Simulation summary

## HgBeTe2 in I-42d, no. 122, temperature: 300, bands: hse06, doping: 18
Boltzmann transport with scattering in proportion to the density of states (r2SCAN's bands fitted to HSE06's, with spin-orbit coupling) results
Seebeck coefficient α (n-type, carrier concentration 10¹⁸/cm³, 300 K, τ(E) ∝ 1/DOS(E)): -210 μV/K
S (p = 10¹⁸ cm⁻³, T = 300 K, τ⁻¹ ∝ DOS): 370 μV/K